DFT results

crystal; system; functional; remark; result
cod adsorbed on Al-terminated θ-CuAl2(001); cod: 1,5-cyclooctadiene; detailed balance with unit sticking on rev-vdW-DF2; this method missed its lab check on binding energies; "log10(kd/s⁻¹) for desorption at 200 °C 4.4; log10(kd/s⁻¹) for desorption at 300 °C 6.8; log10(kd/s⁻¹) for desorption at 400 °C 8.3"
complexation equilibrium [Co(H2O)6]²⁺ + C2F3O2⁻ ⇌ [Co(C2F3O2)(H2O)5]⁺ + H2O in water; ligand, in any protonation state: trifluoroacetate; PBE0-D3(BJ)/SMD//B3LYP-D4 with no outer waters; "the same calculation in ωB97M-V/SMD missed its lab check; the method's mean absolute error on like measurements is 8.8 log units"; log₁₀ K_bind (25 °C) 2.6